* BaCuZn (space group #187): r2SCAN volume 26.4 Å³/atom